First-principles data

ordered BeSn0.5Si0.5P2 (I-4, No. 82) was studied in r²SCAN, where its lattice thermal conductivity in its best direction at 300 K by the Boltzmann equation in r2SCAN equals 46.27 W/(m K).